At the Boltzmann equation in the hybrid HSE06, with O's mass set to 64 level, CoPt3O6 (Cmmm) (temperature: 300, mass of: O, mass: 64.0) (remark: without scattering by spins) shows a κL along b at 300 K (BTE, HSE06, one element's mass modified) of 13.05 W/m-K and a lattice thermal conductivity along the c axis at 300 K (BTE, HSE06) with the atomic mass of one element altered of 27.18 W/m-K. At the Boltzmann equation in the hybrid HSE06, with O's mass set to 48 level, rhombohedral LaGdO2 (No. 166) (temperature: 300, mass of: O, mass: 48.0) (remark: without scattering by electrons or spins, k-mesh untested; metallic, and in good metals electrons carry most of the heat; the lattice part leaves out scattering by electrons, so may be too high) shows a κL along b at 300 K (BTE, HSE06, one element's mass modified) of 13.80 W/m-K and a lattice thermal conductivity along the c axis at 300 K (BTE, HSE06) with the atomic mass of one element altered of 8.58 W/m-K. According to Boltzmann equation in the hybrid HSE06, with Y's mass set to 157.2, orthorhombic Gd5Y3O12 (No. 24) (temperature: 300, mass of: Y, mass: 157.2) (remark: without scattering by spins) has a κL along b at 300 K (BTE, HSE06, one element's mass modified) of 10.44 W/m-K and a lattice thermal conductivity along the c axis at 300 K (BTE, HSE06) with the atomic mass of one element altered of 10.29 W/m-K. According to Boltzmann equation in the hybrid HSE06, with Pb's mass set to 40, PbVO3 (P4mm) (temperature: 300, grain: 50, mass of: Pb, mass: 40.0) (remark: without scattering by spins) has a κL along b at 300 K (BTE, HSE06, one element's mass modified) of 16.59 W/m-K, a lattice thermal conductivity along the c axis at 300 K (BTE, HSE06) with the atomic mass of one element altered of 6.79 W/m-K and a HSE06 mean phonon thermal conductivity κph from the Boltzmann transport equation for 50 nm grains at 300 K with the mass of one atomic species altered of 6.99 W/m-K. At the Boltzmann equation in the hybrid HSE06, with Te's mass set to 19 level, orthorhombic HfSbTe (No. 71) (temperature: 300, mass of: Te, mass: 19.0) (remark: without scattering by electrons; metallic, and in good metals electrons carry most of the heat; the lattice part leaves out scattering by electrons, so may be too high) shows a κL along b at 300 K (BTE, HSE06, one element's mass modified) of 15.11 W/m-K and a lattice thermal conductivity along the c axis at 300 K (BTE, HSE06) with the atomic mass of one element altered of 10.07 W/m-K. At the Boltzmann equation in the hybrid HSE06, with O's mass set to 100 level, tetragonal V8O (No. 136) (temperature: 300, mass of: O, mass: 100.0) (remark: without scattering by electrons; metallic, and in good metals electrons carry most of the heat; the lattice part leaves out scattering by electrons, so may be too high) shows a κL along b at 300 K (BTE, HSE06, one element's mass modified) of 14.90 W/m-K and a lattice thermal conductivity along the c axis at 300 K (BTE, HSE06) with the atomic mass of one element altered of 31.17 W/m-K. At the Boltzmann equation in the hybrid HSE06, with Ga's mass set to 280 level, Tb3GaTe2 (Immm) (temperature: 300, mass of: Ga, mass: 280.0) (remark: without scattering by electrons; metallic, and in good metals electrons carry most of the heat; the lattice part leaves out scattering by electrons, so may be too high) shows a κL along b at 300 K (BTE, HSE06, one element's mass modified) of 13.18 W/m-K and a lattice thermal conductivity along the c axis at 300 K (BTE, HSE06) with the atomic mass of one element altered of 5.83 W/m-K. At the Boltzmann equation in the hybrid HSE06, with Au's mass set to 45 level, orthorhombic Sc7Au2Te2 (No. 44) (temperature: 300, mass of: Au, mass: 45.0) (remark: without scattering by electrons; metallic, and in good metals electrons carry most of the heat; the lattice part leaves out scattering by electrons, so may be too high) shows a κL along b at 300 K (BTE, HSE06, one element's mass modified) of 2.36 W/m-K and a lattice thermal conductivity along the c axis at 300 K (BTE, HSE06) with the atomic mass of one element altered of 1.93 W/m-K. According to Boltzmann equation in the hybrid HSE06, with La's mass set to 88.9, orthorhombic LaMoO3 (No. 62) (temperature: 300, mass of: La, mass: 88.9) (remark: without scattering by spins) has a κL along b at 300 K (BTE, HSE06, one element's mass modified) of 4.96 W/m-K and a lattice thermal conductivity along the c axis at 300 K (BTE, HSE06) with the atomic mass of one element altered of 5.78 W/m-K.